Calculated properties

compound	symmetry	method	net moment [μB per atom]
MnThI$_6$ (manganese thorium iodide)	C2/m	r2SCAN+U	0.00